crystal; system; functional; remark; interfacial N–Ru contact density (N in the film, Ru in the electrode) [per nm²]; minimum N(film)–Ru(electrode) interatomic distance d_min [Å]; ⟨d⟩ of N(film)–Ru(electrode) contacts [Å]; interfacial Sc–Ru contact density (Sc in the film, Ru in the electrode) [per nm²]; minimum Sc(film)–Ru(electrode) interatomic distance d_min [Å]; ⟨d⟩ of Sc(film)–Ru(electrode) contacts [Å]
a shorted capacitor of wurtzite Al0.67Sc0.33N (0001) between Mo(110) electrodes; 8 cation planes thick, ordered alloy with zigzag chains of the rarer cation, bcc Mo strained to fit the film, abrupt single-domain model, with Ru in place of the metal of the electrode's first plane at its top interface, polarized away from the top interface, at the interface that the polarization points away from; r²SCAN+rVV10; "not checked against measurements; an electrode reconstructed"; 15.7; 2.09; 2.24; 13.3; 2.71; 3.14